## Ti6RuTeSe (P-62m)
PET-OMat-S (machine-learned potential) results
Voigt–Reuss–Hill shear modulus: 48.44 GPa
E_VRH: 128.3 GPa
highest Gamma-point phonon wavenumber of the calculated cell: 306.9 cm^-1
ΔE vs. P-6 order: 6.872 meV/atom
Poisson's ratio from the Hill-averaged bulk and shear moduli: 0.324
longitudinal wave velocity of the polycrystalline aggregate: 5.399 km s⁻¹

## Y3Au2Al7 (R-3m)
PET-MAD-S 1.6 (machine-learned potential) results
Voigt–Reuss–Hill shear modulus: 49.43 GPa
E_VRH: 124.4 GPa
second-order elastic constant C11: 142.9 GPa
second-order elastic constant C12: 41.05 GPa
second-order elastic constant C13: 62.75 GPa
second-order elastic constant C33: 156.9 GPa

## Zr2Nb2CN3 (Imm2)
SevenNet-l3i5 (machine-learned potential) results
Voigt–Reuss–Hill shear modulus: 99.08 GPa
E_VRH: 256.9 GPa
Poisson's ratio from the Hill-averaged bulk and shear moduli: 0.296
longitudinal wave velocity of the polycrystalline aggregate: 6.930 km s⁻¹
polycrystalline shear wave velocity: 3.729 km s⁻¹
ΘD (elastic): 536.9 K

## MgMoO4 (I41/a)
DFT-PBEsol results
Voigt–Reuss–Hill shear modulus: 20.48 GPa
E_VRH: 57.64 GPa
Poisson's ratio from the Hill-averaged bulk and shear moduli: 0.407
longitudinal wave velocity of the polycrystalline aggregate: 5.262 km s⁻¹
polycrystalline shear wave velocity: 2.080 km s⁻¹
ΘD (elastic): 317.7 K

## FeCuSi (P63/mmc)
PET-OMat-S (machine-learned potential) results
remark: not the ground state
Voigt–Reuss–Hill shear modulus: 34.70 GPa
E_VRH: 96.67 GPa
second-order elastic constant C11: 219.7 GPa
second-order elastic constant C12: 199.0 GPa
second-order elastic constant C13: 58.48 GPa
second-order elastic constant C33: 290.9 GPa

## SrSbO3 (C2/m)
DFT-PBEsol results
remark: doubtful: two programs disagree under PBEsol
Voigt–Reuss–Hill shear modulus: 48.26 GPa
E_VRH: 129.6 GPa
Poisson's ratio from the Hill-averaged bulk and shear moduli: 0.342
longitudinal wave velocity of the polycrystalline aggregate: 5.795 km s⁻¹
polycrystalline shear wave velocity: 2.838 km s⁻¹
ΘD (elastic): 391.3 K

## RbBaCl3 (P4/mbm)
PET-OMAD-S (machine-learned potential) results
Voigt–Reuss–Hill shear modulus: 6.87 GPa
E_VRH: 18.38 GPa
second-order elastic constant C11: 22.37 GPa
second-order elastic constant C12: 19.66 GPa
second-order elastic constant C13: 8.20 GPa
second-order elastic constant C33: 57.94 GPa

## InAl5As3Bi3 (P3m1)
DFT-r2SCAN results
Voigt–Reuss–Hill shear modulus: 30.15 GPa
E_VRH: 76.19 GPa
second-order elastic constant C11: 98.27 GPa
second-order elastic constant C12: 35.05 GPa
second-order elastic constant C13: 26.99 GPa
second-order elastic constant C33: 108.7 GPa

## hafnium germanate (Pc)
SevenNet-0 (machine-learned potential) results
Voigt–Reuss–Hill shear modulus: 81.09 GPa
E_VRH: 212.3 GPa
Poisson's ratio from the Hill-averaged bulk and shear moduli: 0.309
longitudinal wave velocity of the polycrystalline aggregate: 6.011 km s⁻¹
polycrystalline shear wave velocity: 3.159 km s⁻¹
ΘD (elastic): 476.8 K

## LaScPtCoZn4 (Amm2)
PET-OMat-S (machine-learned potential) results
Voigt–Reuss–Hill shear modulus: 24.10 GPa
E_VRH: 65.84 GPa
Poisson's ratio from the Hill-averaged bulk and shear moduli: 0.366
longitudinal wave velocity of the polycrystalline aggregate: 3.788 km s⁻¹
polycrystalline shear wave velocity: 1.743 km s⁻¹
ΘD (elastic): 221.9 K

## CsK2Cl3 (P-3m1)
AM05 results
Voigt–Reuss–Hill shear modulus: 7.80 GPa
E_VRH: 19.75 GPa
second-order elastic constant C11: 23.19 GPa
second-order elastic constant C12: 8.04 GPa
second-order elastic constant C13: 10.34 GPa

## V5Al (C2/m), lattice fixed to that of Cr5Al
PET-OMat-S (machine-learned potential) results
Voigt–Reuss–Hill shear modulus: 53.09 GPa
E_VRH: 149.5 GPa
Poisson's ratio from the Hill-averaged bulk and shear moduli: 0.408
longitudinal wave velocity of the polycrystalline aggregate: 7.258 km s⁻¹
polycrystalline shear wave velocity: 2.861 km s⁻¹
ΘD (elastic): 421.4 K